Computed values

With r2SCAN, we obtain for the neutral Au vacancy (V_Au) in La3Au2Cu4 (C2/m) (27-atom simulation cell, with respect to the elemental phases) an E_f of 2.08 eV.

Calculations on the neutral Pd vacancy (V_Pd) (site 3 of 5) in ZrPd14Sn (P4/mmm) (32-atom simulation cell, with respect to the elemental phases) with SevenNet-l3i5 (machine-learned potential) yield an E_f of 1.36 eV.

Calculations on the neutral O vacancy (V_O) (2-fold site) in CaGa2As2O7 (R32) (36-atom simulation cell, with respect to the elemental phases) with LDA (remark: doubtful: it includes the strain energy of another functional's geometry) yield an E_f of 3.45 eV.

With PBEsol, we obtain for a neutral Se-on-Pd antisite (Se_Pd) in a sheet of Pd2Se3 (supercell of 20 atoms, under palladium-rich conditions) an E_f of 2.25 eV.

Calculations on a neutral Pd-on-Zn antisite (Pd_Zn) in NbPd5Zn (P4/mmm) (28-atom simulation cell, with respect to the elemental phases) with r2SCAN yield an E_f of 2.23 eV.

With PBEsol, we obtain for the neutral Cu vacancy (V_Cu) (site 3 of 5) in AuCu5Sn5Bi (P1) (24-atom simulation cell, with respect to the elemental phases) an E_f of 0.26 eV.

With HSE06, we obtain for the neutral S vacancy (V_S) in CsScS2 (R-3m) (28-atom simulation cell, with respect to the elemental phases) (remark: doubtful: it includes the strain energy of another functional's geometry) an E_f of 4.70 eV.

With r2SCAN, we obtain for the neutral Zr vacancy (V_Zr) (6-fold site) in Zr3N4 (R-3m) (supercell of 28 atoms, under nitrogen-rich conditions) (remark: doubtful) an E_f of 6.81 eV.

Calculations on a neutral Al vacancy (next to 1 Ga and 3 Te) in Ga3AlTeSe3 (P3m1) (64-atom cell, from the pure elements) with LDA (remark: doubtful: it includes the strain energy of another functional's geometry) yield an E_f of 2.13 eV.

Calculations on a neutral Ag vacancy (next to 6 Ag and 6 Cu) in Ag5Cu4 (P31m) (27-atom cell, Ag-rich) with PBEsol (remark: doubtful) yield an E_f of 0.98 eV.

With HSE06, we obtain for a neutral Au interstitial in Ba2Au3Zn4Ge (P-4m2) (30-atom cell, from the pure elements) (remark: doubtful: it includes the strain energy of another functional's geometry) an E_f of 1.08 eV.

With PET-MAD-S 1.6 (machine-learned potential), we obtain for the neutral Y vacancy (V_Y) (next to 3 Bi and 3 P) in Y3PBi2 (P-3m1) (24-atom simulation cell, with respect to the elemental phases) an E_f of 4.39 eV.

With HSE06, we obtain for the neutral Ti vacancy (V_Ti) in TiRhP (P31m) (27-atom simulation cell, with respect to the elemental phases) (remark: doubtful: it includes the strain energy of another functional's geometry) an E_f of 3.24 eV.

With MS0, we obtain for a neutral La vacancy in LaYS2 (R-3m) (28-atom cell, from the pure elements) (remark: doubtful: it includes the strain energy of another functional's geometry) an E_f of 1.38 eV.

Calculations on a neutral Pt vacancy (site 4 of 5) in WRhPt14 (P4/mmm) (32-atom cell, from the pure elements) with r²SCAN+SOC (remark: doubtful: it includes the strain energy of another functional's geometry) yield an E_f of 0.94 eV.

With PET-OMAD-S+D3(BJ) (machine-learned potential), we obtain for a neutral P vacancy (site 1 of 3) in TaNb7As3P5 (C2) (32-atom cell, from the pure elements) an E_f of 4.89 eV.